Computed values

SrO in P63/mmc, (11-216) surface / r2SCAN meta-GGA / adsorption energy of whole CH4 in r2SCAN: -0.20 eV
(010)-oriented Sm2Ni2In surface in Cmmm, No. 65 / r2SCAN meta-GGA / adsorption energy of whole CH4 in r2SCAN: -0.11 eV
Lu20Pa3HfZrAl15C32 in Cm, (001) surface / r2SCAN meta-GGA / adsorption energy of whole CH4 in r2SCAN: -0.36 eV
(112)-oriented ThNiRhGa2 surface in P4/nmm, No. 129 / r2SCAN meta-GGA / adsorption energy of whole CH4 in r2SCAN: -0.28 eV
(01-12)-oriented CuZn32Se32 surface in R3m, No. 160 / r2SCAN meta-GGA / adsorption energy of whole CH4 in r2SCAN: -0.09 eV
(130)-oriented CdSc2O4 surface in Cmcm, No. 63 / r2SCAN meta-GGA / adsorption energy of whole CH4 in r2SCAN: -0.16 eV